Simulation summary

We ran PET-OMat-S (machine-learned potential) on WMoN2 (P6_3/mmc) and found that its C44 is 221.2 GPa.

We ran PET-OMat-S (machine-learned potential) on HgZnSe2 (P3m1) and found that its C44 is 17.24 GPa, its Poisson's ratio (Hill) is 0.325, its longitudinal acoustic velocity (polycrystalline average) is 3.337 km/s, its S-wave velocity of the polycrystalline material is 1.698 km/s and its Debye temperature from elastic wave velocities is 188.6 K.

We ran PET-MAD-S 1.6 (machine-learned potential) on Y2Ga4ScAlN8 (P3m1) and found that its C44 is 9.01 GPa and its maximum zone-centre phonon frequency ω_max of the modelled cell is 770.5 cm-1.

When Sc4InN5 (R-3m) is calculated with PET-OMat-S (machine-learned potential), the C44 is 106.3 GPa and the Poisson's ratio (Hill) is 0.227.

We ran PET-MAD-S 1.6 (machine-learned potential) on Cd2HgZn2S5 (R3m) and found that its C44 is 16.77 GPa, its Poisson's ratio (Hill) is 0.357, its longitudinal acoustic velocity (polycrystalline average) is 4.165 km/s, its S-wave velocity of the polycrystalline material is 1.965 km/s and its Debye temperature from elastic wave velocities is 231.2 K.

When Zn5Se2Te3 (R3m) is calculated with PET-MAD-S 1.6+D3(BJ) (machine-learned potential), the C44 is 24.22 GPa, the Poisson's ratio (Hill) is 0.285, the longitudinal acoustic velocity (polycrystalline average) is 3.997 km/s, the S-wave velocity of the polycrystalline material is 2.193 km/s and the Debye temperature from elastic wave velocities is 246.7 K.

When CuInSSe (P3m1) is calculated with PET-MAD-S 1.6 (machine-learned potential), the C44 is 12.69 GPa, the Poisson's ratio (Hill) is 0.362, the longitudinal acoustic velocity (polycrystalline average) is 4.092 km/s, the S-wave velocity of the polycrystalline material is 1.901 km/s and the Debye temperature from elastic wave velocities is 224.1 K.

We ran PBEsol on ScLaBiFeO6 (R3) (remark: not the ground state) and found that its C44 is 53.50 GPa, its maximum zone-centre phonon frequency ω_max of the modelled cell is 656.5 cm-1, its largest local magnetic moment (spin contribution) is 3.670 μ_B, its Poisson's ratio (Hill) is 0.293, its longitudinal acoustic velocity (polycrystalline average) is 5.273 km/s and its S-wave velocity of the polycrystalline material is 2.851 km/s.